Simulation summary

## SrMgAl in Imma
r²SCAN results
interband part of Im ε(ω) at a photon energy of 3 eV: 7.8
interband part of Im ε(ω) at a photon energy of 5 eV: 3.1

## Hf2V3Pt in R-3m, No. 166
r²SCAN results
remark: metallic, and in good metals electrons carry most of the heat
κ_el at 300 K from the Wiedemann–Franz relation: 16 W m⁻¹ K⁻¹
bulk/shear modulus ratio: 2.28
longitudinal speed of sound: 4.99 km s⁻¹
transverse sound velocity: 2.62 km s⁻¹
average speed of sound: 2.93 km s⁻¹
characteristic Debye temperature Θ: 345 K
minimum lattice thermal conductivity: 0.89 W m⁻¹ K⁻¹